Computed values

Calculations on an O atom (bonded to 3 In and 1 Zn; 2.82 Å from the defect) at an O vacancy holding one H (charge -1; as H on metal; the missing O was bonded to 3 In and 1 Ga; nearest metals Ga at 2.0 Å, In at 2.2 Å, In at 2.3 Å, In at 2.7 Å and In at 3.0 Å) in a-InGaZnO4 (low density, 5.53 g/cc) with r²SCAN (remark: such values missed their lab check; a learned potential made the glass; metals trap two of the electrons, and in HSE06 such forms are almost never as stable as charge +1) yield a C_Q(¹⁷O) of 1.62 MHz and an EFG tensor asymmetry of 0.81.